1. combined attack of H3PO4 and H3O⁺ on a Si(OH)3-OSi(OH)3 cluster representing SiO2 with Si–O bond rupture in aqueous medium, 3 further explicit waters, etchant at 1 mol/L, its parts already together, associative path: r²SCAN-D4/SMD//B3LYP-D4 (remark: this method missed its lab check) Gibbs energy of the reactant complex relative to the separated reactants (25 °C) 8.2 kJ/mol, Gibbs energy of the first transition state relative to the separated reactants (Si-O forms and H transfer, 25 °C) 59.0 kJ/mol, Gibbs energy of the intermediate relative to the separated reactants (adduct, 25 °C) 35.2 kJ/mol, Gibbs energy of the second transition state relative to the separated reactants (Si-O breaks and 2 H transfers, 25 °C) 60.7 kJ/mol, Gibbs energy of the product complex relative to the separated reactants (25 °C) 27.7 kJ/mol